formula  symmetry  system  theory  remark  result
samarium nickel silicide (SmNi₂Si₂)  I4/mmm, No. 139  -  r²SCAN  -  density of states within about 0.4 eV of the Fermi level 1.184 states/eV per atom; spin polarisation near the Fermi level 37.07 %; largest spin moment on one atom 5.220 μB
Sr2PtAl  R3m  (11-20) surface, 6.5 Å film  r²SCAN  -  density of states within about 0.2 eV of the Fermi level 0.793 states/eV per atom
intermetallic Pd₄Au₅  Immm, No. 71  (010) face, film 8.5 angstroms in thickness  r²SCAN  -  surface energy 1.58 J/m2
Ba₂VPO₇  Cm, No. 8  Va_O× defect (site 1 of 5), 33 atoms/cell  GGA-PBEsol  -  net spin moment of the cell 2 μB; largest spin moment on one atom 1.115 μB
Mg2Zn5Te7  Imm2  neutral Mg-on-Te antisite (site 4 of 4), 28-atom cell  LDA  -  computed widest gap near the Fermi level 0.647 eV; computed gap between filled and empty levels 0.647 eV
Pt6Zn2PbSb3  Pm  -  SevenNet-l3i5 (machine-learned potential)  -  volume 20.4 Å³/atom
In₅AsSb₄  Cm, No. 8  In_Sb× defect (site 2 of 4), vs. pure elements, 30 atoms/cell  r²SCAN  doubtful  defect formation energy 1.51 eV
Au2SnSb  R-3m  (11-20) surface, 4.1 Å film  r2SCAN+SOC  doubtful: it includes the strain energy of another functional's geometry  surface energy 0.65 J/m2
VMn2Co  Fm-3m  (110) surface, 6.0 Å film  r²SCAN  doubtful  mean distance to the nearest neighbour 2.505 Å; distance between the film's outermost nuclei 4.404 Å; shortest distance between two atoms 2.476 Å
intermetallic Co₄NiCu  P3m1, No. 156  Fe_Co defect (site 4 of 8), Fe doping level: 12.5%  BLYP  -  density of states within about 0.4 eV of the Fermi level 1.003 states/eV per atom; spin polarisation near the Fermi level -56.78 %; net spin moment of the cell 14.58 μB; largest spin moment on one atom 2.237 μB
Hg4ZnSe2Te3  R3m  (11-20) surface, 4.4 Å film  GGA-PBEsol  -  electron affinity 3.81 eV
Sc₂GeO₂  I4/mmm, No. 139  -  GGA-PBEsol  -  volume 15.5 Å³/atom
MgHg₃S₃Se  R3m, No. 160  (112̄0) face, film 8.3 angstroms in thickness  PET-MAD-S 1.6 (machine-learned potential)  -  surface energy 0.29 J/m2
AgInSe2  R-3m  Ni substituting for Ag, 1 in 7  r2SCAN+rVV10  doubtful: the moment doesn't fit the electron count, so bands are partly filled on this k-mesh  net spin moment of the cell 2.014 μB; largest spin moment on one atom 1.391 μB
PtV2Te6  C2/m  sheet, 1 layer  HISS  -  work function 5.56 eV
intermetallic RhCoAl₂  Fm3̄m, No. 225  Ru_Co defect, substitution level 1/8  mBEEF  -  density of states within about 0.4 eV of the Fermi level 0.297 states/eV per atom